zinc-blende GeSi was studied in GFN1-xTB (tight binding), where its θ$_{D}$ from the mean sound velocity equals 382.9 K. Within PBEsol+D3(BJ), neutral interstitial Na in BaBiNa (P31m) (27-atom simulation cell) (remark: doubtful) is found to have a total magnetic moment per cell of 0.000 μ_B and a highest spin magnetic moment among all atomic sites of 0.000 μ_B. AgCs$_{3}$O (P6$_{3}$/mmc) was studied in LDA, where its atomic volume equals 35.3 Å^3/atom. A neutral O-site vacancy in magnesium oxide (54-atom supercell, Mg-rich conditions) was studied in SevenNet-0 (machine-learned potential), where its ΔE$_{f}$ equals 1.99 eV. Within r2SCAN, substitutional Zn on the Al site (site 1 of 7) in Al$_{7}$AsSb$_{6}$ (R3m) (14.3% Zn substitution) is found to have an a-axis length of 4.284 angstrom, a lattice constant c of 74.94 angstrom, an average of the 4 shortest interatomic distances from the doping site of 2.658 angstrom and a change in cell volume per atom of -0.775 %. Within PBE, GeNi$_{5}$Pt$_{3}$Si$_{7}$ (Pm) is found to have an average nearest-neighbor distance around Ni (CN = 10) of 2.573 angstrom and an average nearest-neighbor distance around Pt (CN = 10) of 2.614 angstrom. a (11-20)-oriented C$_{2}$TaTi surface (R-3m) (film thickness 9.3 Å) was studied in PBEsol, where its E$_{surf}$ equals 3.91 J/m². AsBrCr (R3m) was studied in PW91 (remark: doubtful: it includes the strain energy of another functional's geometry), where its ΔE$_{f}$ equals -0.25 eV per atom. Within r²SCAN+rVV10, neutral Al on the Co site (site 2 of 3) in Al$_{6}$Co$_{5}$Ru (P4/mmm) (24-site supercell, all Δμ = 0 relative to the elemental phases) (remark: doubtful: it includes the strain energy of another functional's geometry) is found to have a ΔE$_{f}$ of 0.84 eV. Within HSE06, ZrVF6 (I4/mmm) is found to have a theoretical maximum bandgap in the neighbourhood of the Fermi energy of 3.183 eV, a theoretical occupied-unoccupied gap of 3.183 eV and a highest spin magnetic moment among all atomic sites of 2.253 μ_B. Within AM05, substitutional Si on the Ga site in zinc-blende gallium nitride (F-43m) (1 out of 27) (remark: doubtful: it includes the strain energy of another functional's geometry) is found to have a substitution energy E$_{sub}$ of -0.08 eV. a (010)-oriented PbS$_{3}$Zr surface (Pnma) (film thickness 3.7 Å) was studied in PBEsol, where its theoretical bandgap energy equals 1.99 eV. a (110)-oriented Al$_{2}$GaP$_{4}$Sc surface (P4/mmm) (film thickness 5.2 Å) was studied in r2SCAN, where its E$_{surf}$ equals 0.51 J/m². Substitutional Zn on the B site (site 3 of 3) in AlBN$_{2}$ (Cm) (11.1% Zn substitution) was studied in LDA, where its highest spin magnetic moment among all atomic sites equals 0.216 μ_B. Within PBEsol, a (100)-oriented AsTeTi surface (Immm) (film thickness 3.5 Å) is found to have an average nearest-neighbour interatomic distance of 2.529 angstrom, a geometric slab thickness excluding atomic radii of 2.769 angstrom and a shortest interatomic distance of 2.465 angstrom. Within LDA, ThCr2Si2-type Co$_{2}$LaP$_{2}$ is found to have an electronic DOS in a window of about ±0.4 eV centered on the Fermi energy of 0.797 states/eV per atom. Within r2SCAN, CdMgO$_{8}$Si$_{2}$Zn$_{2}$ (C2/m) is found to have a hole effective mass (harmonic mean over directions) of 1.123 m₀ and an enthalpy of mixing ΔH$_{mix}$ from the Imma end members MgZnSiO$_{4}$ and CdZnSiO$_{4}$ of 20.23 meV/atom. Within PBEsol, S$_{4}$SeZn$_{5}$ (Imm2) is found to have a ΔE$_{f}$ of -0.78 eV per atom. A neutral Be vacancy in RbBe2BO3F2 (R32) (36-atom cell, from the pure elements) was studied in PBE, where its ΔE$_{f}$ equals 10.02 eV. Within r²SCAN+rVV10, the (001) surface of B20 NiSi (P213) (8.9 Å film) (remark: doubtful: it includes the strain energy of another functional's geometry) is found to have an E$_{surf}$ of 1.20 J/m². Within PBE, Nb$_{2}$O$_{8}$W (Cmmm) is found to have a conduction-band effective mass of 0.37 m₀. A neutral Te-site vacancy (site 3 of 4) in MoS$_{4}$Te$_{4}$W$_{3}$ (P3m1) (36-site supercell, all Δμ = 0 relative to the elemental phases) was studied in r2SCAN (remark: doubtful: it includes the strain energy of another functional's geometry), where its ΔE$_{f}$ equals 1.91 eV. Ir$_{3}$Ni$_{3}$Pd$_{2}$Si$_{4}$ (Pm) was studied in optB86b-vdW, where its electronic DOS in a window of about ±0.4 eV centered on the Fermi energy equals 0.446 states/eV per atom. Neutral H in an interstitial position in Al$_{3}$O$_{6}$Y (R3) (40-atom simulation cell) was studied in revTPSS, where its theoretical maximum bandgap in the neighbourhood of the Fermi energy equals 3.195 eV and its theoretical occupied-unoccupied gap equals 0.000 eV.